Relaxed structures from a DFT study of an N vacancy near the interface of SiO2 on GaN(1-100)

They can include metastable forms and reference structures, such as a clean host or a free molecule. Learned potentials proposed many of the starting structures, and made any amorphous part.

A periodic cell (Ga80H4N79O70Si35, charge -1), relaxed in HSE06:
268
Lattice="12.7344 0 0 0 10.3688 0 -0.7418 0.9081 25.2844" pbc="T T T"
N 10.894 4.691 0.417
Ga 10.905 2.715 0.595
N 4.577 4.823 0.636
Ga 1.393 8.027 0.613
N 10.853 9.875 0.636
N 1.468 10.02 0.601
Ga 1.406 2.778 0.69
N 7.714 4.595 0.703
N 1.397 4.73 0.672
Ga 10.93 7.92 0.652
Ga 7.738 8.002 0.692
Ga 4.597 2.864 0.806
Ga 4.555 8.043 0.812
N 4.627 9.998 0.824
Ga 7.734 2.68 0.935
N 7.699 9.973 0.896
Ga 12.521 0.22 1.496
Ga 12.483 5.405 1.476
N 12.511 2.169 1.564
Ga 9.338 5.347 1.552
Ga 2.969 5.461 1.602
N 9.338 7.295 1.619
N 12.545 7.357 1.578
Ga 9.348 0.195 1.718
Ga 2.991 0.264 1.693
N 9.404 2.14 1.716
N 2.986 2.214 1.676
Ga 6.172 5.409 1.663
N 2.923 7.402 1.665
N 6.165 7.353 1.683
Ga 6.152 0.251 1.835
N 6.118 2.19 1.826
N 12.502 4.759 3.342
Ga 12.508 2.796 3.411
N 2.975 4.782 3.43
N 9.345 4.753 3.416
Ga 12.525 7.979 3.418
N 12.524 9.945 3.362
Ga 2.97 2.827 3.501
Ga 9.369 2.8 3.516
N 6.154 4.779 3.495
Ga 9.344 7.948 3.464
Ga 2.946 7.997 3.498
Ga 6.163 7.977 3.526
N 9.347 9.907 3.512
N 2.97 9.955 3.489
Ga 6.153 2.83 3.604
N 6.152 9.927 3.6
Ga 1.352 5.394 4.338
Ga 1.352 0.215 4.363
Ga 10.96 0.196 4.374
N 1.357 2.171 4.355
N 4.543 2.174 4.44
N 7.776 2.164 4.44
N 10.956 2.153 4.391
Ga 4.545 5.416 4.411
Ga 7.768 5.399 4.4
Ga 10.946 5.393 4.35
N 1.354 7.344 4.374
N 7.763 7.344 4.425
N 10.947 7.341 4.366
N 4.547 7.36 4.408
Ga 4.542 0.219 4.454
Ga 7.77 0.203 4.453
Ga 1.362 2.788 6.202
Ga 10.936 2.798 6.223
N 1.364 4.739 6.173
N 4.556 4.76 6.24
N 7.76 4.761 6.234
N 10.936 4.752 6.193
Ga 1.367 7.962 6.216
Ga 10.949 7.973 6.221
N 1.365 9.923 6.188
N 10.94 9.928 6.201
Ga 4.555 2.809 6.263
Ga 7.766 2.805 6.271
Ga 4.543 7.98 6.263
Ga 7.755 7.983 6.276
N 4.55 9.931 6.257
N 7.757 9.935 6.269
N 2.957 2.141 7.101
N 12.51 2.14 7.106
N 2.955 7.324 7.135
N 12.52 7.321 7.125
Ga -0.209 10.553 7.141
N 6.163 2.168 7.156
N 9.354 2.166 7.172
Ga -0.2 5.38 7.153
Ga 2.931 5.382 7.152
Ga 6.157 5.399 7.159
Ga 9.363 5.394 7.155
N 6.141 7.349 7.174
N 9.366 7.346 7.159
Ga 2.943 10.555 7.15
Ga 6.145 10.576 7.158
Ga 9.365 10.575 7.153
Ga -0.218 2.744 8.945
Ga 2.954 2.737 8.938
N -0.234 9.897 8.95
Ga 6.159 2.826 8.988
Ga 9.349 2.819 9.014
N -0.207 4.719 8.979
N 2.943 4.712 8.971
N 6.162 4.784 9.001
N 9.364 4.774 8.997
Ga 0.012 7.934 8.998
Ga 2.736 7.939 9.016
Ga 6.091 7.986 9.02
Ga 9.415 7.99 8.996
N 2.974 9.899 8.958
N 6.141 9.935 8.975
N 9.349 9.945 8.98
N 1.368 1.967 9.736
N 4.571 2.153 9.85
N 7.74 2.201 9.937
N 10.932 2.171 9.916
Ga 4.517 5.424 9.871
Ga 7.775 5.403 9.931
Ga 10.971 5.401 9.933
N 7.763 7.356 9.865
N 11.05 7.354 9.944
Ga 1.371 10.431 9.899
Ga 4.535 10.553 9.884
Ga 7.733 10.605 9.855
Ga 10.956 10.573 9.884
N 4.437 7.374 9.984
Ga 1.369 4.949 10.16
Ga 1.349 2.849 11.467
Ga 4.519 2.846 11.641
Ga 10.982 2.863 11.743
N 4.553 4.813 11.683
N 1.437 6.127 11.663
Ga 7.776 8.039 11.654
N 4.537 9.97 11.712
N 7.715 9.986 11.657
N 10.94 9.957 11.703
Ga 7.718 2.845 11.797
N 7.811 4.788 11.797
N 10.96 4.824 11.793
Ga 10.971 8.024 11.773
N 1.376 9.794 11.759
Ga 4.564 8.052 11.859
Ga 1.414 7.939 12.342
N 2.912 2.188 12.446
Ga 9.328 10.609 12.547
N -0.155 2.095 12.556
N 9.355 2.173 12.601
Ga 6.159 5.389 12.63
Ga 3.024 5.592 12.638
N 6.245 7.343 12.623
Ga 6.131 10.568 12.646
N 6.085 2.166 12.713
Ga -0.164 5.534 12.71
N 9.33 7.447 12.673
Ga -0.205 10.515 12.679
Ga 2.945 10.593 12.686
Ga 9.383 5.462 12.807
N 12.349 7.444 13.078
N 3.221 7.493 13.278
H 9.394 2.432 13.586
Si 2.837 2.89 14.048
O 2.729 4.472 13.989
Si 0.05 2.784 14.143
O -0.109 4.369 14.098
O 5.999 4.443 14.174
O 6.089 9.559 14.168
O 9.126 9.831 14.151
H 2.872 10.29 14.18
Si 5.729 2.879 14.305
Si 6.383 7.994 14.263
Si 9.2 8.242 14.266
O -0.293 9.732 14.341
O 9.508 5.074 14.599
Si 12.049 8.202 14.623
O 1.492 2.309 14.734
O 4.219 2.459 14.75
O 7.832 7.646 14.902
O 11.628 2.055 15.008
Si 3.725 7.548 14.975
O 5.29 7.124 15.064
O 10.521 7.888 15.095
O 6.582 2.186 15.46
O 0.119 7.494 15.829
O 3.749 8.983 15.767
O 2.905 6.501 15.903
Si 9.377 4.752 16.164
O 7.922 4.141 16.479
Si 11.393 2.361 16.565
O 10.426 3.62 16.649
Si 7.264 2.727 16.809
O 8.252 1.505 17.102
O 0.07 2.726 17.249
O 9.585 5.915 17.269
O 10.787 1.085 17.352
Si 0.088 7.65 17.442
Si 3.91 9.223 17.361
Si 2.796 6.481 17.524
O 0.384 9.221 17.684
O 2.799 10.348 17.713
O 1.25 6.649 17.966
O 3.626 7.773 18.04
Si 9.377 1.099 18.143
O 6.342 2.978 18.096
O 5.294 9.684 18.08
O 3.428 5.163 18.205
O 11.475 7.317 18.245
Si 1.449 10.048 18.549
Si 10.103 6.568 18.641
O 9.054 10.038 18.746
Si 0.439 2.556 18.806
O 0.833 1.033 19.124
O 1.638 3.532 19.126
O 8.926 7.54 19.162
O 9.42 2.225 19.308
O 4.153 2.846 19.349
Si 3.108 4.063 19.352
Si 5.735 2.6 19.529
O 11.934 2.996 19.721
O 1.859 9.077 19.745
Si 5.643 9.893 19.669
Si 8.578 8.953 19.826
O 6.022 1.07 19.907
O 10.417 5.625 19.944
O 6.975 9.053 20.081
Si 10.601 2.414 20.399
O 4.346 9.563 20.602
O 6.362 3.47 20.745
O 3.157 4.673 20.838
O 10.949 0.949 20.948
O 3.295 7.236 20.921
Si 2.937 8.79 20.885
O 8.159 5.348 21.175
O 9.46 9.158 21.181
Si 9.757 5.088 21.328
O 5.483 5.871 21.25
O 10.076 3.504 21.461
Si 3.883 5.903 21.546
Si 6.683 4.821 21.557
O 12.08 9.002 21.77
Si 10.75 9.948 21.777
O 2.084 9.136 22.199
O 10.346 5.751 22.717
Si 0.591 9.283 22.806
O 3.484 5.798 23.119
O 0.325 10.868 23.125
O 6.69 4.681 23.175
O 10.537 10.441 23.291
O 2.635 0.894 23.849
O 8.216 11.029 23.823
O 5.431 11.064 23.886
O 8.27 6.591 23.952
Si 9.875 6.453 24.111
O 5.632 6.814 24.146
O 0.535 8.418 24.16
Si 9.746 1.027 24.284
Si 1.103 1.281 24.271
Si 6.899 5.848 24.266
O 10.084 2.59 24.364
O 0.789 2.841 24.368
Si 4.043 6.615 24.384
O 10.429 7.915 24.366
Si 6.865 1.156 24.542
Si 4.038 1.293 24.506
O 4.087 2.886 24.547
O 3.484 8.092 24.528
H 7.041 8.726 24.461
O 6.96 2.728 24.654
H 0.688 5.976 24.993

A periodic cell (Ga80H4N79O70Si35, charge -1), relaxed in HSE06:
268
Lattice="12.7344 0 0 0 10.3688 0 -0.7418 0.9081 25.2844" pbc="T T T"
N 10.881 4.704 0.406
Ga 10.892 2.73 0.592
N 4.563 4.839 0.641
Ga 1.381 8.044 0.612
N 10.839 9.89 0.645
N 1.453 10.036 0.604
Ga 1.392 2.793 0.692
N 7.696 4.611 0.695
N 1.386 4.745 0.67
Ga 10.919 7.935 0.65
Ga 7.713 8.02 0.693
Ga 4.58 2.88 0.811
Ga 4.537 8.059 0.815
N 4.61 10.014 0.831
Ga 7.715 2.697 0.939
N 7.681 9.989 0.904
Ga 12.508 0.236 1.502
Ga 9.322 5.363 1.535
Ga 12.47 5.422 1.468
N 12.497 2.186 1.569
Ga 2.954 5.479 1.603
N 9.32 7.311 1.603
N 12.536 7.374 1.581
Ga 9.332 0.213 1.72
Ga 2.975 0.281 1.699
N 2.969 2.231 1.684
N 9.388 2.156 1.714
Ga 6.157 5.426 1.662
N 2.908 7.421 1.674
N 6.143 7.369 1.692
Ga 6.133 0.267 1.844
N 6.1 2.206 1.834
N 12.488 4.779 3.337
Ga 12.496 2.816 3.414
N 2.958 4.803 3.432
N 9.323 4.768 3.398
Ga 9.322 7.967 3.445
Ga 12.517 7.997 3.423
N 12.515 9.963 3.37
Ga 2.952 2.848 3.508
Ga 9.352 2.817 3.514
N 6.133 4.798 3.493
Ga 2.929 8.019 3.508
Ga 6.134 7.996 3.537
N 9.331 9.925 3.515
N 2.954 9.977 3.498
Ga 6.131 2.848 3.612
N 6.129 9.946 3.611
Ga 1.337 5.418 4.338
Ga 10.92 5.41 4.326
N 10.923 7.358 4.342
Ga 1.339 0.237 4.376
Ga 10.946 0.214 4.374
N 1.341 2.194 4.37
N 7.758 2.182 4.439
N 10.942 2.169 4.391
Ga 4.529 5.439 4.41
Ga 7.75 5.417 4.388
N 1.345 7.369 4.399
N 4.52 7.385 4.438
N 7.745 7.361 4.411
Ga 4.521 0.239 4.472
Ga 7.753 0.222 4.455
N 4.521 2.196 4.458
Ga 1.348 2.812 6.219
Ga 10.921 2.804 6.224
N 1.35 4.769 6.177
N 4.537 4.788 6.237
N 7.738 4.776 6.22
N 10.899 4.758 6.16
Ga 10.911 7.997 6.186
N 1.36 9.952 6.204
N 10.929 9.95 6.206
Ga 4.529 2.833 6.281
Ga 7.747 2.824 6.269
Ga 1.364 7.993 6.252
Ga 4.513 8.009 6.304
Ga 7.735 8 6.257
N 4.527 9.961 6.283
N 7.74 9.953 6.271
N 12.499 2.149 7.128
N 2.932 2.175 7.149
Ga 2.929 5.445 7.139
Ga 9.336 5.406 7.141
Ga 12.48 5.401 7.096
N 12.476 7.343 7.075
N 9.342 7.359 7.138
N 6.145 2.189 7.158
N 9.336 2.179 7.168
Ga 6.144 5.421 7.152
N 2.927 7.389 7.247
N 6.135 7.371 7.163
Ga 2.926 10.575 7.19
Ga 6.134 10.6 7.169
Ga 9.348 10.592 7.152
Ga 12.518 10.557 7.157
N 12.445 4.742 8.92
Ga -0.251 2.81 8.95
Ga 6.147 2.833 8.992
Ga 9.33 2.818 9.012
Ga 2.934 2.851 8.967
N 2.927 4.816 8.963
N 6.154 4.784 8.984
N 9.326 4.77 8.977
Ga -0.107 7.859 8.96
Ga 6.14 8.01 9.01
Ga 9.381 8.004 8.976
N -0.184 9.879 8.977
N 2.929 9.937 9.02
N 6.136 9.965 8.986
N 9.35 9.959 8.976
Ga 2.864 7.982 9.252
N 1.343 2.184 9.832
Ga 1.282 5.588 9.768
N 4.543 2.185 9.859
N 7.726 2.207 9.945
N 10.92 2.169 9.916
Ga 4.542 5.447 9.875
Ga 7.753 5.406 9.927
Ga 10.908 5.403 9.921
N 7.773 7.359 9.858
N 10.974 7.354 9.915
Ga 4.534 10.579 9.924
Ga 7.735 10.617 9.872
Ga 10.964 10.567 9.885
N 4.585 7.384 9.994
Ga 1.36 10.589 9.951
Ga 1.363 2.941 11.585
N 1.356 4.934 11.602
Ga 7.795 8.035 11.65
Ga 4.543 2.872 11.657
Ga 10.939 2.86 11.745
N 4.563 4.821 11.676
Ga 11.027 8.014 11.74
N 4.542 9.975 11.746
N 7.734 9.984 11.67
N 10.969 9.963 11.704
Ga 7.707 2.844 11.808
N 7.787 4.786 11.787
N 10.908 4.808 11.773
N 1.385 10.018 11.78
Ga 4.562 8.027 11.893
Ga 1.667 8.055 11.933
N 2.926 2.281 12.49
N -0.169 2.195 12.582
N 9.338 2.156 12.615
Ga 6.148 5.404 12.645
Ga 2.974 5.517 12.617
N 6.288 7.351 12.647
N 9.373 7.435 12.622
Ga 9.348 10.589 12.562
N 6.083 2.157 12.724
Ga -0.19 5.433 12.687
Ga -0.193 10.573 12.691
Ga 6.145 10.553 12.67
Ga 2.962 10.666 12.725
Ga 9.355 5.456 12.789
N -0.177 7.371 12.856
N 3.292 7.359 13.298
H 9.379 2.427 13.597
Si 2.854 2.929 14.12
O 2.785 4.507 14.088
Si 0.024 2.822 14.2
O -0.198 4.4 14.195
O 5.991 4.434 14.175
Si 9.311 8.197 14.226
O 6.175 9.56 14.201
O 9.26 9.791 14.167
H 2.952 10.344 14.216
Si 5.732 2.871 14.318
Si 6.468 7.991 14.288
O -0.213 9.651 14.27
Si 12.228 8.092 14.462
O 9.418 5.027 14.574
O 1.482 2.35 14.758
O 4.231 2.442 14.795
O 7.939 7.639 14.89
O 10.689 7.743 14.908
O 11.637 1.997 15.024
Si 3.804 7.436 14.993
O 5.399 7.117 15.114
O 6.605 2.174 15.455
O 0.254 7.405 15.715
O 3.759 8.893 15.762
O 3.041 6.384 15.954
Si 9.32 4.728 16.145
O 7.866 4.148 16.527
Si 11.353 2.337 16.567
O 10.354 3.57 16.598
Si 7.233 2.716 16.829
O 8.229 1.505 17.136
O 9.572 5.895 17.235
O 0.006 2.759 17.263
Si 0.149 7.567 17.332
Si 3.93 9.168 17.349
O 10.765 1.06 17.363
Si 2.858 6.417 17.558
O 0.431 9.14 17.59
O 2.82 10.301 17.694
O 1.29 6.577 17.921
O 6.279 2.935 18.099
O 11.521 7.239 18.122
O 3.648 7.736 18.072
O 5.313 9.648 18.064
Si 9.364 1.114 18.168
O 3.475 5.119 18.29
Si 1.449 9.988 18.491
Si 10.134 6.558 18.585
Si 0.429 2.512 18.796
O 9.03 10.077 18.809
O 0.786 0.966 19.033
O 1.669 3.442 19.096
O 8.991 7.568 19.108
O 9.443 2.271 19.299
Si 3.107 4.008 19.408
O 4.16 2.8 19.467
Si 5.745 2.552 19.562
O 1.838 9.042 19.717
Si 5.65 9.846 19.656
O 11.976 2.956 19.777
Si 8.583 8.934 19.834
O 6.049 1.018 19.915
O 10.423 5.634 19.914
O 6.973 8.988 20.075
Si 10.605 2.423 20.416
O 4.337 9.525 20.573
O 6.417 3.425 20.754
O 3.076 4.64 20.887
O 3.272 7.211 20.932
Si 2.92 8.767 20.859
O 10.89 0.946 20.969
O 8.148 5.368 21.142
O 5.439 5.798 21.239
O 9.448 9.121 21.204
Si 9.749 5.113 21.3
O 10.079 3.533 21.459
Si 6.686 4.803 21.544
Si 3.843 5.869 21.558
O 12.068 9.012 21.774
Si 10.726 9.939 21.793
O 2.072 9.149 22.171
O 10.323 5.785 22.694
Si 0.587 9.298 22.798
O 3.457 5.794 23.137
O 0.315 10.882 23.121
O 6.718 4.689 23.165
O 10.521 10.435 23.309
O 8.2 11.043 23.834
O 2.621 0.902 23.854
O 5.415 11.078 23.892
O 8.257 6.624 23.957
Si 9.863 6.473 24.099
O 5.615 6.812 24.125
O 0.541 8.438 24.157
Si 9.733 1.037 24.291
Si 1.088 1.294 24.272
Si 6.891 5.861 24.255
O 10.075 2.599 24.364
O 0.776 2.854 24.371
Si 4.028 6.624 24.386
O 10.432 7.927 24.368
Si 6.847 1.171 24.549
Si 4.021 1.307 24.511
O 3.475 8.104 24.531
H 6.985 8.744 24.461
O 4.067 2.899 24.553
O 6.936 2.742 24.659
H 0.68 5.989 24.99

A periodic cell (Ga80H4N79O70Si35, charge -2, net moment 1 μB), relaxed in HSE06:
268
Lattice="12.7344 0 0 0 10.3688 0 -0.7418 0.9081 25.2844" pbc="T T T"
N 10.893 4.689 0.4
Ga 10.905 2.714 0.591
N 4.579 4.824 0.628
Ga 1.392 8.027 0.614
N 10.851 9.874 0.628
N 1.471 10.02 0.591
Ga 1.405 2.778 0.687
N 7.715 4.595 0.694
N 1.398 4.729 0.665
Ga 10.929 7.917 0.653
Ga 7.738 8.001 0.695
Ga 4.598 2.865 0.806
Ga 4.554 8.044 0.813
N 4.628 10 0.817
Ga 7.736 2.679 0.937
N 7.699 9.973 0.89
Ga 12.521 0.217 1.496
Ga 12.483 5.402 1.475
N 12.511 2.167 1.557
Ga 9.342 5.345 1.554
Ga 2.968 5.458 1.602
N 9.338 7.295 1.615
N 12.546 7.356 1.572
Ga 9.349 0.193 1.72
Ga 2.991 0.263 1.693
N 9.405 2.137 1.713
N 2.986 2.213 1.671
Ga 6.173 5.408 1.667
N 2.923 7.401 1.66
N 6.163 7.352 1.68
Ga 6.152 0.25 1.837
N 6.119 2.188 1.823
N 12.503 4.754 3.339
Ga 12.509 2.793 3.409
N 9.346 4.748 3.414
N 2.976 4.779 3.427
Ga 12.525 7.975 3.417
N 12.526 9.94 3.358
Ga 2.97 2.825 3.5
Ga 9.369 2.796 3.518
N 6.154 4.775 3.494
Ga 9.344 7.943 3.465
Ga 2.946 7.993 3.498
Ga 6.162 7.972 3.528
N 9.348 9.902 3.511
N 2.97 9.951 3.486
Ga 6.154 2.826 3.607
N 6.152 9.922 3.598
Ga 1.352 5.389 4.338
Ga 10.946 5.388 4.35
Ga 1.352 0.211 4.363
Ga 10.961 0.191 4.374
N 10.958 2.147 4.391
N 1.358 2.166 4.354
N 4.542 2.169 4.44
N 7.776 2.157 4.441
Ga 4.545 5.411 4.412
Ga 7.769 5.394 4.401
N 1.355 7.34 4.374
N 7.762 7.339 4.425
N 10.948 7.337 4.366
N 4.546 7.355 4.41
Ga 4.542 0.215 4.455
Ga 7.771 0.197 4.455
Ga 1.362 2.785 6.201
Ga 10.936 2.795 6.222
N 1.365 4.736 6.178
N 10.939 4.748 6.197
N 4.554 4.757 6.244
N 7.759 4.756 6.239
Ga 1.367 7.958 6.216
Ga 10.948 7.968 6.221
N 1.367 9.919 6.191
N 10.941 9.923 6.204
Ga 4.555 2.806 6.262
Ga 7.766 2.801 6.271
Ga 4.543 7.975 6.264
Ga 7.754 7.977 6.276
N 4.55 9.926 6.259
N 7.756 9.929 6.273
N 2.957 2.138 7.104
N 12.511 2.136 7.109
N 2.955 7.323 7.142
N 12.52 7.319 7.129
Ga -0.209 10.549 7.139
Ga 2.944 10.551 7.149
N 6.162 2.164 7.16
N 9.355 2.161 7.175
Ga -0.2 5.379 7.152
Ga 2.931 5.38 7.154
Ga 6.157 5.395 7.16
Ga 9.363 5.389 7.155
N 6.14 7.345 7.179
N 9.366 7.341 7.163
Ga 6.145 10.572 7.159
Ga 9.364 10.571 7.152
Ga -0.219 2.743 8.943
Ga 2.954 2.736 8.937
Ga 6.16 2.823 8.988
Ga 9.348 2.816 9.013
N -0.206 4.719 8.984
N 2.942 4.712 8.978
N 6.161 4.781 9.008
N 9.364 4.771 9.004
Ga 0.013 7.929 9.001
Ga 2.735 7.938 9.02
Ga 6.09 7.983 9.02
Ga 9.414 7.987 8.996
N -0.233 9.896 8.954
N 2.973 9.898 8.963
N 6.14 9.933 8.981
N 9.35 9.942 8.985
N 1.367 1.97 9.744
N 4.569 2.151 9.855
N 7.739 2.199 9.944
N 10.932 2.169 9.922
Ga 4.518 5.424 9.872
Ga 7.775 5.401 9.93
Ga 10.97 5.401 9.933
N 7.763 7.354 9.872
Ga 1.37 10.434 9.899
Ga 4.535 10.552 9.884
Ga 7.733 10.604 9.855
Ga 10.956 10.571 9.883
N 4.436 7.374 9.993
N 11.05 7.352 9.951
Ga 1.368 4.956 10.157
Ga 1.348 2.855 11.468
Ga 4.519 2.847 11.639
Ga 10.98 2.862 11.741
N 4.553 4.814 11.689
N 1.437 6.125 11.67
Ga 7.775 8.038 11.654
N 4.535 9.971 11.718
N 7.714 9.986 11.663
N 10.94 9.957 11.708
Ga 7.718 2.845 11.796
N 7.811 4.789 11.805
N 10.96 4.824 11.798
Ga 10.969 8.024 11.773
N 1.375 9.797 11.765
Ga 4.564 8.051 11.857
Ga 1.413 7.94 12.335
N 2.912 2.191 12.452
Ga 9.327 10.61 12.546
N -0.156 2.095 12.563
N 9.354 2.174 12.607
Ga 6.159 5.389 12.631
Ga 3.025 5.592 12.639
N 6.245 7.345 12.633
Ga 6.13 10.569 12.647
N 6.083 2.167 12.72
Ga -0.164 5.533 12.709
N 9.329 7.447 12.681
Ga -0.206 10.517 12.68
Ga 2.944 10.595 12.686
Ga 9.384 5.462 12.805
N 12.348 7.445 13.081
N 3.221 7.494 13.284
H 9.393 2.434 13.591
O 2.731 4.476 13.997
Si 0.051 2.787 14.143
Si 2.837 2.893 14.05
O -0.11 4.373 14.105
O 5.996 4.447 14.181
O 6.089 9.563 14.176
O 9.13 9.834 14.156
H 2.871 10.298 14.182
Si 5.726 2.883 14.305
Si 6.384 7.998 14.268
Si 9.201 8.245 14.269
O -0.295 9.735 14.348
O 9.51 5.074 14.603
Si 12.048 8.204 14.62
O 1.492 2.315 14.741
O 4.218 2.464 14.76
O 7.833 7.654 14.912
O 11.63 2.059 15.013
Si 3.725 7.551 14.973
O 5.291 7.133 15.078
O 10.522 7.891 15.101
O 6.581 2.191 15.463
O 0.118 7.496 15.831
O 3.742 8.987 15.769
O 2.906 6.506 15.907
Si 9.38 4.754 16.165
O 7.925 4.146 16.488
Si 11.396 2.365 16.567
O 10.427 3.623 16.658
Si 7.265 2.731 16.807
O 8.255 1.51 17.099
O 0.072 2.728 17.253
O 9.59 5.919 17.268
O 10.79 1.089 17.357
Si 0.088 7.657 17.441
Si 3.911 9.226 17.36
Si 2.796 6.487 17.525
O 0.385 9.229 17.684
O 2.802 10.353 17.717
O 1.25 6.657 17.97
O 3.628 7.777 18.043
Si 9.378 1.104 18.142
O 6.342 2.977 18.096
O 5.296 9.686 18.077
O 3.426 5.167 18.206
O 11.477 7.325 18.248
Si 10.105 6.573 18.64
Si 1.451 10.052 18.551
O 9.05 10.043 18.744
Si 0.439 2.559 18.81
O 0.838 1.038 19.128
O 1.637 3.538 19.13
O 8.926 7.544 19.157
O 9.418 2.23 19.306
O 4.151 2.847 19.343
Si 3.108 4.067 19.353
Si 5.733 2.601 19.527
O 11.933 2.998 19.723
O 1.859 9.077 19.742
Si 5.642 9.894 19.667
Si 8.579 8.956 19.825
O 6.019 1.071 19.905
O 10.417 5.627 19.939
O 6.975 9.056 20.079
Si 10.599 2.416 20.399
O 4.345 9.562 20.598
O 6.358 3.471 20.74
O 3.161 4.673 20.838
O 10.947 0.947 20.935
O 3.297 7.234 20.909
Si 2.937 8.788 20.884
O 8.158 5.346 21.16
O 5.483 5.872 21.24
O 9.462 9.16 21.176
Si 9.756 5.093 21.326
O 10.075 3.507 21.457
Si 3.885 5.905 21.547
Si 6.683 4.823 21.554
O 12.082 9.007 21.763
Si 10.752 9.95 21.776
O 2.083 9.132 22.195
O 10.348 5.761 22.704
Si 0.59 9.286 22.806
O 3.48 5.805 23.114
O 0.331 10.872 23.114
O 6.691 4.677 23.167
O 10.537 10.45 23.283
O 2.639 0.898 23.837
O 8.213 11.029 23.813
O 8.268 6.585 23.928
O 5.432 11.07 23.876
Si 9.872 6.455 24.108
O 5.632 6.808 24.125
O 0.533 8.419 24.155
Si 9.742 1.028 24.284
Si 1.107 1.283 24.268
Si 6.899 5.845 24.263
O 10.08 2.591 24.353
O 0.792 2.843 24.358
Si 4.045 6.617 24.385
O 10.419 7.922 24.355
Si 6.865 1.157 24.541
Si 4.039 1.296 24.503
O 4.087 2.889 24.541
O 3.492 8.097 24.52
H 7.033 8.723 24.461
O 6.961 2.729 24.65
H 0.688 5.977 24.986
